Computed values

crystal, system, functional, remark, result
Si(111) terminated with one H per outermost Si atom, "etch step (*Si)3SiH + HF(g) + HF(g) → (*Si)3SiF + HF(g) + H2(g) (HF replacing H, with a second HF as the proton's relay), 1.15 nm² cell", HSE06-D3(BJ)//r²SCAN+rVV10, r2SCAN+rVV10 missed its lab check on barriers, "intrinsic activation energy (relative to the adsorbed reactant) 1.48 eV; transition-state energy vs. reactants at infinite separation 1.03 eV; barrier for the reverse step, starting from the adsorbed products 2.19 eV"
β-Si3N4(0001) surface with 6.0 F atoms and 6.0 NH groups per nm², "etch step (*N)2(*NH)SiF + HF(g) + H2O(g) → (*N)2SiF2···*NH2 + H2O(g) (HF adding across the Si-N back bond (to *NH), with H2O as the proton's relay), 1.50 nm² cell", HSE06-D3(BJ)//r²SCAN+rVV10 with a ωB97M-V cluster correction, r2SCAN+rVV10 missed its lab check on barriers, energy barrier from the adsorbed reactants to the transition state 1.46 eV; relative TS energy (separated reactants = 0) 0.58 eV; ΔE‡_rev (adsorbed products → TS) 0.57 eV
a-SiO2 (4.1 OH/nm²), "reaction AsH3 → AsH2* + H* (with the H going to the surface's O, opening one of the surface's Si-O bonds), 1.45 nm² cell", rev-vdW-DF2//r²SCAN+rVV10, r2SCAN+rVV10 missed its lab check on barriers; one patch of a glass that a learned potential made; the slab has a lower form, Ea from the adsorbed state 2.16 eV; ETS − E(separated reactants) 1.76 eV
otherwise H-covered Ge(001) with a (2×1) reconstruction, "reaction B(CH3)3(g) → B(CH3)2* + CH3* (dissociative adsorption) at the two atoms of one dimer (bare Ge and bare Ge), 2.56 nm² cell", rev-vdW-DF2//r²SCAN+rVV10, r2SCAN+rVV10 missed its lab check on barriers, "activation barrier from the adsorbed state 0.51 eV; saddle-point energy relative to the separated reactants 0.14 eV; barrier for the reverse reaction 1.16 eV; overall reaction barrier, maximum energy rise from any state to a subsequent state 0.51 eV"
bare TiN(100), "reaction benzotriazole → C6H5N3* (with its ring open), 1.16 nm² cell", rev-vdW-DF2//r²SCAN+rVV10, r2SCAN+rVV10 missed its lab check on barriers, Ea from the adsorbed state 0.26 eV; ETS − E(separated reactants) -1.04 eV
wurtzite CoO(0001) with 5.7 bridging OH per nm² (a model of cobalt's native oxide), "reaction O-H* + Hf(OiPr)4 → O-Hf(OiPr)3* + iPrOH (Hf(OiPr)4 = tetraisopropoxohafnium), 1.40 nm² cell", rev-vdW-DF2//r²SCAN+rVV10, r2SCAN+rVV10 missed its lab check on barriers; includes a rearrangement of the surface; this method nearly closes the oxide's gap, Ea from the adsorbed state 0.44 eV
otherwise H-covered Si(001) with a (2×1) reconstruction, "reaction NH3(g) → NH2* + H* (dissociative adsorption; NH2 goes to the Si atom and H to the Ge atom) at the two atoms of one dimer (bare Si and bare Ge), 2.36 nm² cell", RPBE//r²SCAN+rVV10, r2SCAN+rVV10 missed its lab check on barriers, activation barrier from the adsorbed state 1.02 eV; saddle-point energy relative to the separated reactants 0.08 eV; barrier for the reverse reaction 1.48 eV
"Mo (110), bare", "reaction SiMe(NMe2)3 → C7H20N3Si* + H* (by C-H scission; SiMe(NMe2)3 = tris(dimethylamino)(methyl)silane), 1.12 nm² cell", r²SCAN+rVV10, this method missed its lab check on barriers, Ea from the adsorbed state 0.42 eV; ETS − E(separated reactants) -1.32 eV
amorphous HfO2 film surface carrying 6.7 fluorine atoms per nm², "ligand transfer F* + In(CH3)3 → CH3* + InF(CH3)2, which hands CH3 to a top Hf atom (originally bonded to 5 F and 1 O), 1.19 nm² cell", rev-vdW-DF2//r²SCAN+rVV10, "r2SCAN+rVV10 missed its lab check on barriers; a higher saddle may lie on the way; a lower path may exist; one patch of a glass that a learned potential made; the barrier may be largely the molecule's release from another site; the surface is metastable, as it has a lower form", "intrinsic activation energy (relative to the adsorbed reactant) 0.71 eV; transition-state energy vs. reactants at infinite separation -0.13 eV; barrier for the reverse step, starting from the adsorbed products 0.14 eV"
otherwise hydrogen-terminated 4H-SiC(0001) surface with steps one bilayer high, "reaction AlCl3(g) → AlCl2* + Cl* (dissociative adsorption) at two neighbouring atoms of a step's edge (bare C and bare C), 2.62 nm² cell", ωB97M-V//r²SCAN+rVV10, r2SCAN+rVV10 missed its lab check on barriers; a higher saddle may lie on the way; a spin crossing wasn't calculated; the saddle covers only a later part of the step, activation energy from the start of the reaction path 0.21 eV; saddle-point energy relative to the separated reactants -2.11 eV; barrier for the reverse reaction 0.07 eV
"hydroxylated ZrO2 (monoclinic) (001), 7.5 bridging OH/nm^2", "reaction O-Hf(NEtMe)3* + H2O → O-Hf(NEtMe)2(OH)* + HNEtMe (co-reactant's ligand exchange; following O-H* + Hf(NEtMe)4 → O-Hf(NEtMe)3* + HNEtMe; the grafted Hf is bonded to two O and one OH of the surface), 1.07 nm² cell", rev-vdW-DF2//r²SCAN+rVV10, r2SCAN+rVV10 missed its lab check on barriers; a higher saddle may lie on the way; the barrier may be largely the molecule's release from another site, activation barrier from the adsorbed state 0.74 eV; saddle-point energy relative to the separated reactants -0.08 eV; ΔE‡_rev (adsorbed products) 1.11 eV
amorphous Al2O3, "reaction Al-O + HF → Al-F + H-O of one molecule with one Al-O bond, at one 1.88 Å bond picked for a low transition state, with the attacked Al bonded to 5 O, and the leaving O to 3 Al at angles of 94° and 131° to the bond", r²SCAN+rVV10, "barely checked against measurements; a learned potential made the glass; other bonds change too; probably about 0.2 eV too low, to judge by coupled cluster on molecules; the search is unsure in glasses with a metal; includes the molecule's move from another atom, where it may react more easily; next to no barrier is left with zero-point energy", E_act with respect to the molecule's most favorable state next to the bond 0.05 eV